First-principles data

[r²SCAN+rVV10] wurtzite GaN with Be on 18.8% of the cation sites and compensating vacancies on 6.25% of the N sites, stress-free, one quasi-random Ga39Be9N45 cell (remark: not checked against measurements): electromechanical coupling kt² = 1.8 %
[r²SCAN+rVV10] wurtzite AlN co-doped with Mg (25% of cation sites) and Ta (12.5% of cation sites), (0001) film, +2% biaxial strain, one Al₃₀Mg₁₂Ta₆N₄₈ SQS (remark: this method missed its lab check): electromechanical coupling kt² = 29.7 %
[DFT-r2SCAN] Er-doped wurtzite AlN with Er on 8.33% of cation sites, no applied stress, one SQS realization with cell contents Al₄₄Er₄N₄₈ (remark: the same calculation in r2SCAN+rVV10 missed its lab check): electromechanical coupling kt² = 8.3 %
[DFT-PBEsol] wurtzite AlN with Mg on 25% of the cation sites and W on 8.33% of the cation sites, stress-free, one quasi-random Al32Mg12W4N48 cell (remark: the same calculation in r2SCAN+rVV10 missed its lab check; the gap is narrow, which makes responses unsure): electromechanical coupling kt² = 13.0 %